{"compound": "Cs2Na3Sc15In12Te32", "space_group": "R-3m, rhombohedral", "method": "r2SCAN+rVV10", "formation energy from the elements [eV atom⁻¹]": -1.05}
{"compound": "sodium niobate (NaNbO3)", "space_group": "R3c, rhombohedral", "system": "F dopant on an O site (F_O)", "method": "derived from HSE06+D3, and from a hydrogen-like model (on r2SCAN's band mass), and from the study of a defect (r2SCAN, against HSE06's band edges)", "formation energy of the ionized donor at the CBM [eV]": 1.01}
{"compound": "Cd4Al6O13", "space_group": "I-43m", "method": "r²SCAN", "ρ [g/cm^3]": 4.18, "energy above the convex hull of competing phases [meV per atom]": 34, "energy of cohesion [eV atom⁻¹]": 5.29}
{"compound": "NaAcMnWO6", "space_group": "Pc, monoclinic", "method": "r²SCAN", "formation energy from the elements [eV atom⁻¹]": -2.66}
{"compound": "PtAlSi", "space_group": "P4/nmm, tetragonal", "method": "r²SCAN", "formation energy from the elements [eV atom⁻¹]": -0.76}
{"compound": "Li3N", "space_group": "Pm-3n", "method": "HSE06", "net spin moment [μB per atom]": 0.00}
{"compound": "Ag2GaO3", "space_group": "P63/mcm, hexagonal", "method": "r²SCAN", "net spin moment [μB per atom]": 0.00}
{"compound": "NaSiTe2", "space_group": "P-1", "method": "r2SCAN+rVV10", "elongation of the equilibrium crystal habit": 1.07, "flatness of the equilibrium crystal shape": 1.52, "Wulff area fraction of the main facet family [%]": 26, "average surface energy of the equilibrium crystal shape [J/m2]": 0.32, "formation energy of a 5 nm nanoparticle [eV atom⁻¹]": -0.443, "sphericity of the Wulff shape": 0.86}
{"compound": "CaMnP4O12", "space_group": "C2/c, monoclinic", "method": "r2SCAN+U", "V/N [A^3/atom]": 13.4}
{"compound": "Rb4Ag2H3I4F5", "space_group": "P1, triclinic", "system": "(1 0 -1) surface", "method": "r2SCAN+rVV10", "surface energy [J/m2]": 0.28}
{"compound": "ordered InSb0.25As0.75", "space_group": "P21/m, monoclinic", "method": "the study of doping limits (r2SCAN+rVV10, against HSE06's band edges)", "n-type Fermi-level limit below E_C [eV]": -0.69}
{"compound": "Pt3Cu2Ga2", "space_group": "Ibam", "method": "r²SCAN", "V/N [A^3/atom]": 14.5}